crystal, case, functional, remark, result
clean W(110) surface, "tricarbonyl(cycloheptatriene)molybdenum adsorbed on a full inhibitor layer of butanal (bound by butanal → C4H7O* + ½ H2; 4.0 per nm²), less one molecule per cell,, cell footprint 1.48 nm²", transition-state theory on rev-vdW-DF2//r2SCAN+rVV10, "not checked against measurements; the adsorbed molecule has taken so much charge that it has all but reacted; the inhibitors move aside, over an unknown barrier; with estimated vibrations", Arrhenius E_des for intact molecular desorption at 250 °C 2.79 eV; log10 of the rate coefficient for molecular desorption in s⁻¹ at 150 °C -11.6; log10 of the rate coefficient for molecular desorption in s⁻¹ at 250 °C -5.2; log10 of the rate coefficient for molecular desorption in s⁻¹ at 350 °C -0.9
amorphous HfO2 with 6.7 F per nm², "MoO2Cl2 adsorbed on a full inhibitor layer of (dimethylamino)trimethylsilane (bound by SiMe3(NMe2) + F* → C2H6N* + SiC3H9F; 2.5 per nm²), 1.19 nm² cell", transition-state theory on rev-vdW-DF2//r2SCAN+rVV10, not checked against measurements; one patch of a glass that a learned potential made; the slab has a lower form; with estimated vibrations, Arrhenius E_des for intact molecular desorption at 400 °C 0.92 eV; log10 of the rate coefficient for molecular desorption in s⁻¹ at 250 °C 9.1; log10 of the rate coefficient for molecular desorption in s⁻¹ at 400 °C 11.1; log10 of the rate coefficient for molecular desorption in s⁻¹ at 550 °C 12.4